Calculated properties

clean (110) surface of tungsten, tetrakis(dimethylamido)zirconium adsorbed on a full inhibitor layer of acetylacetone (enol) (bound by Hacac → C5H7O2* + ½ H2; 2.7 per nm²), cell footprint 1.48 nm²
functional: r2SCAN+rVV10
shortest distance from the molecule's Zr to an inhibitor's H: 3.18 Å
height of the precursor's Zr above the undisturbed layer's top heavy atom: 3.6 Å
net Bader charge of the adsorbed molecule: 0.02 e